Calculations on a neutral v(Mg) center in MgInBr3 in Pnma, #62 (40-atom cell, μ_i = μ_i(pure element)) with vdW-DF3-opt1 (remark: doubtful: it includes the strain energy of another functional's geometry) yield a defect formation energy of 3.8 eV. With r²SCAN+D3(BJ), we obtain for a neutral v(Zn) center (site 1 of 2) in MgCdZnO3 in P2/m, #10 (24-atom cell, μ_i = μ_i(pure element)) a defect formation energy of 4.3 eV. Calculations on a neutral Ga vacancy (5-fold site) in YSc5Ga2N8 in Cm (48-atom cell, from the pure elements) with LDA (remark: doubtful: it includes the strain energy of another functional's geometry) yield a defect formation energy of 5.0 eV. With PBEsol, we obtain for a neutral S interstitial in CdHg2S3 in I-4m2 (30-atom cell, from the pure elements) a defect formation energy of 1.2 eV. Calculations on a neutral Nb(V) center (site 2 of 4) in NbVCo2Ge2 in Pm, #6 (48-atom cell, μ_i = μ_i(pure element)) with r2SCAN yield a defect formation energy of -0.4 eV. With PBEsol, we obtain for a neutral v(Te) center (site 1 of 3) in MgSn4Te5 in C2/m, #12 (30-atom cell, μ_i = μ_i(pure element)) a defect formation energy of 2.1 eV. With PET-OMAD-S (machine-learned potential), we obtain for a neutral Sc interstitial in ScPtGe in Pnma (24-atom cell, from the pure elements) (remark: doubtful: the cell, or its vacuum, may be too small for this result) a defect formation energy of 2.0 eV. With HSE06, we obtain for a neutral Ag interstitial in ZrPdSi in Pnma (24-atom cell, from the pure elements) (remark: doubtful: it includes the strain energy of another functional's geometry) a defect formation energy of 6.2 eV.